{"compound": "Mg6Ir2Cu", "space_group": "P-3m1", "method": "DFT-r2SCAN", "hyperbolic window width [eV]": 0.00, "average interband ε₂ between 800 and 2500 nm": 41}
{"compound": "Sc4C2BiSb", "space_group": "P-6m2, No. 187", "method": "DFT-r2SCAN", "average interband ε₂ between 800 and 2500 nm": 27}
{"compound": "BaIr2Ge2", "space_group": "P2_1/c, No. 14", "method": "DFT-r2SCAN", "DOS at the Fermi level (SOC included) [per eV per atom]": 0.34}
{"compound": "KPt3AlO8", "space_group": "Cm, No. 8", "method": "DFT-r2SCAN", "O 2p electron count per atom (filled states)": 4.9, "oxygen 2p band centre (filled states only, valence band top at zero) [eV]": -4.14}
{"compound": "HfZrTiAl", "space_group": "I-4m2, No. 119", "method": "DFT-r2SCAN", "elastic tensor component C11 [GPa]": 147, "elastic tensor component C12 [GPa]": 107, "elastic tensor component C13 [GPa]": 61.4, "elastic tensor component C33 [GPa]": 128, "elastic tensor component C44 [GPa]": 67.4, "elastic tensor component C66 [GPa]": 102}
{"compound": "CaCu4Ag8", "space_group": "I4/mmm, No. 139", "method": "DFT-r2SCAN", "NN Cu–Cu separation [Å]": 2.55, "nearest-neighbour Cu–Ag distance [Å]": 2.65, "nearest-neighbour Ca–Ag distance [Å]": 3.20}
{"compound": "ThPoS", "space_group": "Pnma, No. 62", "method": "DFT-HSE06", "theoretical minimum direct band gap [eV]": 0.63, "theoretical energy gap including spin-orbit interaction [eV]": 0.12, "theoretical E_g^dir (with SOC) [eV]": 0.20}
{"compound": "ScHfFeNi", "space_group": "P4mm", "method": "DFT-r2SCAN", "plasma energy [eV]": 3.79, "root-mean-square Fermi velocity [×10⁵ m/s]": 4.34, "ρ·λ [×10⁻¹⁶ Ω m²]": 15.6, "minimum plasma frequency [eV]": 3.57, "max. plasma freq. [eV]": 3.90, "ρλ product along the best axis [×10⁻¹⁶ Ω m²]": 14.7}
{"compound": "Cu2NiF6", "space_group": "C2/m, No. 12", "method": "DFT-HSE06", "theoretical minimum direct band gap [eV]": 4.22}
{"compound": "Ba5Si2N6", "space_group": "P2_12_12_1, No. 19", "method": "DFT-r2SCAN", "B_0 [GPa]": 68}
{"compound": "Sr2Hf3O8", "space_group": "C2/m, No. 12", "method": "DFT-r2SCAN", "Hf 5d electron count per atom (filled states)": 1.7, "hafnium 5d band centre (filled states only, valence band top at zero) [eV]": -2.61, "O 2p electron count per atom (filled states)": 5.0, "oxygen 2p band centre (filled states only, valence band top at zero) [eV]": -1.62}
{"compound": "strontium hexafluorotitanate", "space_group": "Fm-3m, No. 225", "method": "DFT-r2SCAN", "m_e* (DOS) [m_e]": 27, "effective DOS N_c (T = 300 K) [cm^-3]": 3.5e+21, "spacing of the two lowest CBs [eV]": 0.00, "effective hole mass [m_e]": 8.5, "valence-band density-of-states effective mass [m_e]": 27, "effective DOS N_v (T = 300 K) [cm^-3]": 3.5e+21}
{"compound": "RbCuZrSe2S", "space_group": "Cmcm, No. 63", "method": "DFT-r2SCAN", "formation energy per atom [eV atom⁻¹]": -1.39}
{"compound": "barium cobalt vanadate", "space_group": "R-3, No. 148", "method": "DFT-HSE06", "theoretical band gap E_g [eV]": 3.57}
{"compound": "Pb4CdTe5", "space_group": "I4/mmm, No. 139", "method": "r2SCAN+rVV10", "formation energy per atom [eV atom⁻¹]": -0.46}
{"compound": "SrBeI4", "space_group": "P2_1/m, No. 11", "method": "r2SCAN+rVV10", "I 5p electron count per atom (filled states)": 5.4, "iodine 5p band centre (filled states only, valence band top at zero) [eV]": -1.55}